First-principles data

compound; case; functional; remark; isotropic ⁷³Ge hyperfine constant [MHz]; ⁷³Ge axial hyperfine parameter b (defined by A∥ = a + 2b) [MHz]
germanium-I; Cu substitutional, at the measured lattice, charge -2, spin 1/2, about Cs symmetry, nucleus: Ge with 1 Cu at 2.30 Å and 3 Ge at 2.43 to 2.47 Å, 3.73 Å from the atom with the most spin, mean of 2 alike; PBEsol on HSE06 geometries; "probably depends on the cell's size; sensitive to the k-mesh; the isotropic part lacks core polarization"; -13.5; -1.62